compound	symmetry	method	theoretical least direct gap [eV]
Ba₃SiO₅	I4/mcm, No. 140	hybrid DFT (HSE06)	5.05